## Al3In2As3Sb2 (space group Cm)
GGA-PBE results
calculated smallest direct gap: 0.393 eV

## ScGa2In3N6 (space group C2/m, no. 12), +3% uniaxial strain parallel to [001]
r²SCAN results
mean electron mass: 0.15 m_e